Q: What does DFT-LDA give for Mo substituting for Ta in Ta3Al2C (space group P4132) (1 in 12) (remark: doubtful: it includes the strain energy of another functional's geometry)?
A: The energy of substitution is 0.50 eV.

Task: estimate the mBEEF result for a neutral missing Ni atom ($\mathrm{v_{Ni}}$) in cubic TiRuNiAl (space group F-43m) (32-atom cell).
Answer: mean density of states in a window of roughly ±0.4 eV centred on E$_{F}$ 0.543 states/eV per atom

Q: What does GGA-PBEsol give for triclinic Ga$_{3}$BAs$_{4}$ (space group P1)?
A: The theoretical largest E$_{g}$ near the Fermi energy is 0.344 eV and the theoretical energy gap between occupied and unoccupied states is 0.344 eV.

Task: estimate the r²SCAN result for a neutral missing In atom ($\mathrm{v_{In}}$) (site 2 of 2) in trigonal In$_{2}$GaAl$_{3}$P$_{6}$ (space group P3m1) (36-atom cell) (remark: doubtful).
Answer: cell spin magnetic moment 1.025 Bohr magnetons

Task: estimate the r²SCAN result for Pd2AgZn (space group P4/mmm).
Answer: formation energy per atom -0.39 eV atom⁻¹

Q: What does PET-OMat-S (machine-learned potential) give for orthorhombic ordered Mo$_{0.125}$W$_{0.875}$N (space group Imm2)?
A: The aggregate shear-wave velocity V$_{S}$ is 3.654 km s⁻¹ and the θ$_{D}$ from elastic constants is 557.1 K.

Q: What does HSE give for the (010) surface of MoRhP (space group Pnma) (3.9 Å film) (remark: doubtful: it includes the strain energy of another functional's geometry)?
A: The E$_{surf}$ is 2.42 J/m².

Task: estimate the r²SCAN result for a free-standing 2D crystal of Mo$_{3}$S$_{2}$Se$_{4}$ (remark: doubtful).
Answer: ionization potential 5.53 eV

Task: estimate the SG4 result for the (110) surface of NbRu5Al4 (space group P4/mmm) (8.6 Å film) (remark: doubtful: it includes the strain energy of another functional's geometry).
Answer: E$_{surf}$ 2.61 J/m²

Q: What does HSE give for Sb replacing Te ($\mathrm{Sb_{Te}}$) (next to 2 Be and 2 Zn) in tetragonal BeZn$_{3}$Te$_{4}$ (space group P-4m2) (1 in 16) (remark: doubtful: it includes the strain energy of another functional's geometry)?
A: The energy of substitution is 1.90 eV.

Task: estimate the r2SCAN+D3(BJ)-ATM result for a neutral Mo-on-Ti antisite ($\mathrm{Mo_{Ti}}$) in tetragonal TiMo$_{7}$ (space group P4/mmm) (32-atom cell).
Answer: mean density of states in a window of roughly ±0.4 eV centred on E$_{F}$ 0.496 states/eV per atom

Q: What does TASK give for a (010)-oriented monoclinic YMoN$_{3}$ surface (space group P2$_{1}$/m) (3.6 Å film)?
A: The ionization potential is 4.18 eV.